ωB97M-V/C-PCM//B3LYP-D4 run on aqueous Ge-Si scission with OH⁻ as the etching species (Ge(SiH3)(OH)F-SiH3 cluster for SiGe), associative attack at 1 molar etchant, with 3 more water molecules included explicitly (remark: this method missed its lab check; ωB97M-V's barriers for Ge and SiGe are far above those from measured etch rates) finished: ΔG‡(25 °C, largest rise from reactants or any earlier minimum) = 86.8 kJ/mol, log10 of the pseudo-first-order Eyring rate constant per bond in s⁻¹ at 25 °C and 1 mol/L etchant = -2.4
r2SCAN-D4/SMD//B3LYP-D4 run on the aqueous oxidation of the Ge-Si bond of Ge(SiH3)3-SiH3 (a cluster model of SiGe) by H2O2 with F⁻, 3 further explicit waters, etchant at 1 mol/L, its parts already together, multistep oxidation (remark: this method missed its lab check; ωB97M-V's barriers for Ge and SiGe are far above those from measured etch rates) finished: ΔG‡(25 °C, largest rise from reactants or any earlier minimum) = 58.0 kJ/mol, log10 of the pseudo-first-order Eyring rate constant per bond in s⁻¹ at 25 °C and 1 mol/L preassociated etchant = 2.6